| Crystal | System | Method | Remark | Segregation energy at the most favorable segregation site, referenced to the lowest-energy bulk Ru site (negative means segregation is favorable) [eV] |
|---|---|---|---|---|
| Ti at the (11-22)[1-100] symmetric tilt grain boundary in hcp Ru | GB solute coverage = 1.06 atoms nm⁻² | r²SCAN | this method missed its lab check | -0.28 |